Computed values

1. Sc₂InN₃ [C2/m, #12], C2/m atomic arrangement with 44% mixed pairs: DFT-r2SCAN ΔH_f -1.4 eV atom⁻¹